Simulation summary

TiWO₅ (Amm2), +4.5% uniaxial strain along [001], other dimensions held / PET-OMat-S (machine-learned potential) / energy difference ΔE with respect to the unstrained lattice 20.66 meV/atom / uniaxial tensile stress (negative in compression) 10.30 GPa
GeBrI, isolated sheet, +1.5% biaxial strain in its plane / DFT-PBEsol / energy difference ΔE with respect to the unstrained lattice 2.005 meV/atom / average in-plane stress σ2D (+ tensile, − compressive) 0.470 N/m
moissanite-6H (silicon carbide), -1.2% biaxial strain in the (11-20) plane / PET-OMat-S (machine-learned potential) / energy difference ΔE with respect to the unstrained lattice 5.196 meV/atom / half-trace of the in-plane stress tensor (compression negative) -6.659 GPa
Zr₄Co₇Ge₆ (Im3̄m), -0.5% uniaxial strain along [001] / MACE-MPA-0 (machine-learned potential) / energy difference ΔE with respect to the unstrained lattice 0.236 meV/atom / uniaxial tensile stress (negative in compression) -1.052 GPa
ScPb2TaO6 (Pmm2), -1% biaxial strain in the (001) plane / DFT-PBEsol / energy difference ΔE with respect to the unstrained lattice 2.765 meV/atom / half-trace of the in-plane stress tensor (compression negative) -3.049 GPa
2H-tungsten diselenide, -1% biaxial strain in the (0001) plane / PBE+D3(BJ) / energy difference ΔE with respect to the unstrained lattice 3.169 meV/atom / half-trace of the in-plane stress tensor (compression negative) -2.443 GPa
InGaAs2 (P3m1), -0.8% biaxial strain in the (0001) plane / MACE-MPA-0 (machine-learned potential) / energy difference ΔE with respect to the unstrained lattice 1.230 meV/atom / half-trace of the in-plane stress tensor (compression negative) -0.930 GPa
Mo4SSe5Te2 (P3m1), +1.6% biaxial strain in the (0001) plane, other dimensions held / PBE+D3(BJ) / energy difference ΔE with respect to the unstrained lattice 6.325 meV/atom / half-trace of the in-plane stress tensor (compression negative) 3.232 GPa
ordered Ta₀.₅Nb₀.₅N (P6̄m2), -2.4% biaxial strain in the (0001) plane / MACE-MPA-0 (machine-learned potential) / energy difference ΔE with respect to the unstrained lattice 32.58 meV/atom / half-trace of the in-plane stress tensor (compression negative) -20.49 GPa
t-hafnia, +3% biaxial strain in the (001) plane / optB88-vdW / energy difference ΔE with respect to the unstrained lattice 34.63 meV/atom / half-trace of the in-plane stress tensor (compression negative) 15.76 GPa
Ag₃CuCo₂Sn₂ (Amm2), +3% uniaxial strain along [100] / CHGNet 0.3.0 (machine-learned potential) / energy difference ΔE with respect to the unstrained lattice 3.509 meV/atom / uniaxial tensile stress (negative in compression) 2.190 GPa
ordered Hg₀.₅Zn₀.₅S (P3m1), +2.25% shear strain between [1-100] and [11-20] / DFT-PBEsol / energy difference ΔE with respect to the unstrained lattice 0.706 meV/atom / shearing stress (τ) 0.457 GPa
Li2CaGeO4 (I-42m), -0.5% biaxial strain in the (001) plane / rigid-ion Morse (force field) / energy difference ΔE with respect to the unstrained lattice 0.345 meV/atom / half-trace of the in-plane stress tensor (compression negative) -0.999 GPa
Ni₂OSI₂ (Pmm2), +3.6% shear strain between [010] and [001] / DFT (LDA) (remark: doubtful: it relaxed to a cell whose proportions differ from the given one's by over 8%) / energy difference ΔE with respect to the unstrained lattice 0.306 meV/atom / shearing stress (τ) 0.181 GPa
InGaPSb (P3m1), -2% biaxial strain in the (0001) plane / PET-MAD-S 1.6 (machine-learned potential) / energy difference ΔE with respect to the unstrained lattice 6.358 meV/atom / half-trace of the in-plane stress tensor (compression negative) -1.932 GPa
orthorhombic zinc silicon nitride, -1.5% uniaxial strain along [100] / MACE-MPA-0+D3(BJ) (machine-learned potential) / energy difference ΔE with respect to the unstrained lattice 2.119 meV/atom / uniaxial tensile stress (negative in compression) -4.330 GPa
Zn₃P₂O₈ (C2/c), -2.4% uniaxial strain along [001] / DFT-PBE / energy difference ΔE with respect to the unstrained lattice 1.121 meV/atom / uniaxial tensile stress (negative in compression) -0.813 GPa
YSc₂N₃ (C2/m), +0.5% biaxial strain in the (001) plane / MACE-MPA-0+D3(BJ) (machine-learned potential) / energy difference ΔE with respect to the unstrained lattice 0.832 meV/atom / half-trace of the in-plane stress tensor (compression negative) 2.146 GPa
titanium dioxide (Fd3̄m), +1.5% biaxial strain in the (001) plane / DFT-PBE / energy difference ΔE with respect to the unstrained lattice 2.086 meV/atom / half-trace of the in-plane stress tensor (compression negative) 0.904 GPa
MoW₂O₉ (Cmmm), +1.5% uniaxial strain along [001] / PET-OMat-S (machine-learned potential) / energy difference ΔE with respect to the unstrained lattice 5.346 meV/atom / uniaxial tensile stress (negative in compression) 7.229 GPa
KLaRu₂O₆ (Amm2), +4.5% biaxial strain in the (001) plane, other dimensions held / r2SCAN+rVV10 / energy difference ΔE with respect to the unstrained lattice 65.76 meV/atom / half-trace of the in-plane stress tensor (compression negative) 17.36 GPa
MnZn₃ (P4/mmm), +2.25% biaxial strain in the (100) plane / PET-OMat-S (machine-learned potential) (remark: doubtful) / energy difference ΔE with respect to the unstrained lattice 5.628 meV/atom / half-trace of the in-plane stress tensor (compression negative) 2.682 GPa
LaPd2Ga3 (P6/mmm), +2.4% biaxial strain in the (10-10) plane, other dimensions held / CHGNet 0.3.0 (machine-learned potential) / energy difference ΔE with respect to the unstrained lattice 13.04 meV/atom / half-trace of the in-plane stress tensor (compression negative) 4.338 GPa
ordered Ga₀.₈In₀.₂N (R3̄m), -0.5% biaxial strain in the (0001) plane / PET-OMat-S (machine-learned potential) / energy difference ΔE with respect to the unstrained lattice 0.748 meV/atom / half-trace of the in-plane stress tensor (compression negative) -2.359 GPa